{"formula": "stannite copper magnesium tin selenide", "xc": "r²SCAN", "calculated density [g cm⁻³]": 5.07, "energy relative to competing phases [meV per atom]": 20, "cohesive energy [eV atom⁻¹]": 3.47, "observed": "density = 5.197 g/cm³ (tetragonal, polycrystal, calculated from X-ray cell)"}